DFT results

Formula; Symmetry; Case; measured; Method; Remark; Result
SnSiO4; P-421m; (100) surface, 4.5 Å film; -; DFT-r2SCAN; -; "mean distance to the nearest neighbour 1.684 Å; distance between the film's outermost nuclei 4.007 Å; shortest distance between two atoms 1.620 Å"
Mg2SO; P4/mmm; -; -; PBE0@PBE; -; calculated smallest direct gap 5.119 eV
hafnium silicate (HfSiO4); F-43m, cubic; -; HfSiO4 (hafnon, zircon type, I41/amd): density = 7 g/cm³; DFT-PBE; -; "lattice constant a 8.263 Å; density 3.185 g/cm³; mean distance to the nearest neighbour 1.685 Å; shortest distance between two atoms 1.633 Å"
δ-titanium nitride; -; S on the N site (S_N), 1 in every 16 substituted; -; SCAN; -; density of states within about 0.4 eV of the Fermi level 0.394 states/eV per atom
ordered Si0.875Ge0.125; R3, rhombohedral; -; -; Tersoff (force field); -; volume 18.6 Å³/atom
InGa6As2Sb5; R3m, rhombohedral; neutral Sb-on-As antisite (Sb_As) (next to 1 Ga and 3 In), 42-atom host supercell, chemical potentials taken from the elemental phases; -; DFT-PBEsol; -; defect formation energy 0.44 eV
Cs2TiF6; P-3m1; -; -; DFT-HSE06; -; calculated band gap 7.04 eV
carbon dioxide (CO2); P3_121, trigonal; Ge on the C site (Ge_C), 1 in every 9 substituted; -; DFT-PBEsol; -; "lattice constant a 4.227 Å; lattice constant c 4.662 Å; mean distance from the doped site to its 4 nearest neighbours 1.729 Å; change in volume per atom 8.432 %"
niobium diselenide (NbSe2); P6_3/mmc, hexagonal; two-dimensional (2D) nanosheet, number of layers: 2; -; PBE+D3(BJ); -; "mean distance to the nearest neighbour 2.597 Å; height between the outermost atoms 9.712 Å; mean spacing of the layers 6.338 Å"
LaSiGeNbO8; I-4m2; -; -; DFT-r2SCAN; -; energy of formation -2.75 eV/atom
Mo4S5Te3; Pm; -; -; DFT-r2SCAN; doubtful: it includes the strain energy of another functional's geometry; energy of formation -0.65 eV/atom
In3Ga2AlAsN5; P3m1, trigonal; -; -; PET-MAD-S 1.6 (machine-learned potential); -; volume 15.0 Å³/atom
InN; F-43m; (110) surface, 5.4 Å film; -; MACE-MPA-0 (machine-learned potential); -; surface energy 1.35 J/m2
Ga6N5P; Cm, monoclinic; neutral missing Ga atom (V_Ga) (site 2 of 6), 24-atom host supercell, chemical potentials taken from the elemental phases; -; DFT (LDA); doubtful: it includes the strain energy of another functional's geometry; defect formation energy 6.41 eV
cupric oxide (CuO); P4_2/mmc, tetragonal; (101) facet, film thickness 10.3 Å; CuO (C2/c): work function = 5.34 eV (photoelectric threshold of semiconductor, surface possibly not fully clean); DFT-PBEsol; -; work function 5.51 eV
ordered NbWTe1.5Se2.5; -; two-dimensional (2D) nanosheet; -; DFT-PBE; doubtful: it includes the strain energy of another functional's geometry; energy of mixing from NbWSe4 and NbWTe4 as such sheets 11.98 meV/atom
Bi3SbSe3Te3 (010); Cm, monoclinic; film thickness 8.5 Å; -; DFT-PBE; -; calculated smallest direct gap 0.899 eV
SnSi3; P3m1; (11-20) surface, 8.0 Å film, hydrogen-capped; -; LAK; -; calculated smallest direct gap 2.401 eV
MgZn5O6; P3m1, trigonal; P on the O site (P_O) (site 2 of 6), 1 in every 18 substituted; -; DFT (LDA); -; "net spin moment of the cell 1 μB; largest spin moment on one atom 0.471 μB"
gallium dichloride (GaCl2); Pnna, orthorhombic; (001) facet, film thickness 4.7 Å; -; HSE06@PBE; -; calculated band gap 5.20 eV
Na2BaMgN2O8; P-3, trigonal; -; -; DFT-PBE; -; "density 3.667 g/cm³; mean distance to the nearest neighbour 1.673 Å; lattice constant a 5.070 Å; lattice constant c 7.397 Å; mean distance from N to its 4 nearest neighbours 1.396 Å"
monoclinic hafnium oxide; -; La on the Hf site (La_Hf), 1 in every 8 substituted; -; DFT-PBEsol; doubtful; substitution energy 3.68 eV
1T-platinum diselenide; P-3m1, trigonal; two-dimensional (2D) nanosheet, layer number N = 1; -; SevenNet-0 (machine-learned potential); doubtful: it includes the strain energy of another functional's geometry; energy of formation -0.39 eV/atom
CaMgO4; P21/c; -; -; DFT-PBEsol; -; "shear modulus (Hill average) 42.26 GPa; Young's modulus (Hill average) 112.7 GPa; hole mass (harmonic mean over directions) 1.998 m_e"